Sc-Hf-Zn compound Sc5HfZn4 [P4/mmm] by r²SCAN -> density of states at the Fermi level with spin-orbit coupling 0.82 per eV per atom, cohesive energy E_c including the spin-orbit interaction 3.50 eV per atom
YSc2HfAs4 (yttrium scandium hafnium arsenide) [P2/m] by r²SCAN -> density of states at the Fermi level with spin-orbit coupling 0.22 per eV per atom